DFT results

| Compound | Space group | System | Method | Result |
|---|---|---|---|---|
| TiZr2HfN4 | I-4m2, tetragonal | - | PBEsol | phonon-limited resistivity at 300 K 18.7 μΩ cm |
| Mg4Na3KSb4 | I4mm, tetragonal | - | PBEsol | volume 28.2 Å³/atom |
| SiGe | Pmma, orthorhombic | -0.5% biaxial strain in the (001) plane | PBEsol | shear modulus (Hill average) 56.58 GPa; Young's modulus (Hill average) 138.4 GPa; energy relative to the unstrained cell 0.516 meV/atom; mean in-plane stress, positive in tension -0.764 GPa; Poisson's ratio (Hill average) 0.223 |
| RhZn | Pm-3m | - | WC | density of states within about 0.4 eV of the Fermi level 0.914 states/eV per atom |